Relaxed structures from a DFT study of the aqueous oxidation of the Si-Si bond of Si(OH)3-Si(GeH3)3 (a cluster model of SiGe) by H2O2; 3 further explicit waters, multistep oxidation

They can include metastable forms and fragments. Learned potentials proposed many of the starting structures.

The reactants' complex (3 Ge, 20 H, 8 O and 2 Si atoms, singlet), relaxed in B3LYP-D4 in a continuum of water:
33
pbc="F F F"
O -0.571 1.553 -1.801
Si -0.296 0.556 -0.526
O -0.512 1.434 0.86
O -1.474 -0.61 -0.617
Si 1.856 -0.326 -0.679
Ge 3.437 1.432 -0.324
Ge 2.145 -1.275 -2.854
Ge 2.179 -2.03 0.969
O -3.862 0.49 -1.424
O -3.359 1.824 -1.644
O -0.575 -0.094 3.055
O -3.018 2.671 0.871
O -1.623 -2.207 1.577
H -1.521 1.773 -1.944
H -0.491 0.923 1.719
H -1.58 -1.227 0.151
H 3.26 2.041 1.084
H 4.883 0.906 -0.443
H 3.247 2.557 -1.363
H 1.997 -0.194 -3.945
H 1.092 -2.372 -3.115
H 3.545 -1.91 -2.992
H 2.092 -1.461 2.4
H 1.13 -3.153 0.826
H 3.576 -2.663 0.794
H -3.047 -0.006 -1.147
H -3.356 2.221 -0.724
H -0.95 -0.91 2.652
H 0.323 -0.343 3.326
H -2.1 2.323 0.957
H -2.94 3.631 0.984
H -2.478 -2.598 1.817
H -1.008 -2.955 1.499

The products' complex (3 Ge, 20 H, 8 O and 2 Si atoms, singlet), relaxed in B3LYP-D4 in a continuum of water:
33
pbc="F F F"
O 1.811 1.481 2.092
Si 0.651 1.536 0.925
O 1.298 1.811 -0.555
O -0.4 2.721 1.267
Si -0.852 -1.234 0.393
Ge -0.08 -3.158 1.589
Ge -3.189 -0.864 0.771
Ge -0.479 -1.54 -1.955
O -0.453 2.629 -2.539
O -0.015 0.064 0.987
O -2.332 2.947 -0.568
O 3.369 -0.829 1.456
O 3.092 -0.065 -1.182
H 2.358 2.266 2.247
H 0.233 2.322 -1.901
H -1.162 2.851 0.632
H 1.436 -3.362 1.365
H -0.319 -2.999 3.105
H -0.809 -4.432 1.113
H -4.001 -2.134 0.442
H -3.728 0.28 -0.118
H -3.455 -0.484 2.243
H 0.994 -1.873 -2.28
H -0.883 -0.299 -2.776
H -1.34 -2.728 -2.438
H -0.643 1.85 -3.084
H 2.801 -1.596 1.634
H -1.759 2.824 -1.366
H -2.878 2.146 -0.522
H 2.884 -0.067 1.836
H 2.628 -0.769 -1.662
H 3.252 -0.436 -0.279
H 1.971 1.141 -0.871

An intermediate (3 Ge, 20 H, 8 O and 2 Si atoms, singlet), relaxed in B3LYP-D4 in a continuum of water:
33
pbc="F F F"
O -0.637 -1.343 1.206
Si 0.339 -0.459 0.144
O 1.023 -1.38 -1.109
O -1.127 -0.137 -0.835
Si 0.773 1.87 0.346
Ge 2.722 2.508 1.567
Ge -1.112 2.889 1.411
Ge 0.938 2.86 -1.829
O 1.787 -0.593 1.199
O 2.078 -1.982 1.626
O -2.487 -2.058 -1.632
O -2.829 -2.874 0.793
O -0.368 -3.264 -2.482
H -0.114 -1.767 1.905
H 1.932 -1.664 -0.93
H -1.94 -1.193 -1.32
H 2.657 2.029 3.035
H 2.895 4.047 1.598
H 4.005 1.92 0.939
H -0.905 4.408 1.617
H -2.402 2.708 0.578
H -1.372 2.27 2.804
H -0.226 2.392 -2.736
H 2.255 2.462 -2.533
H 0.889 4.404 -1.773
H -0.988 0.461 -1.584
H 2.371 -1.834 2.542
H -2.76 -2.474 -0.744
H -1.752 -2.653 -2.016
H -3.602 -2.498 1.243
H -2.062 -2.296 1.048
H -0.199 -4.132 -2.085
H 0.218 -2.628 -1.992
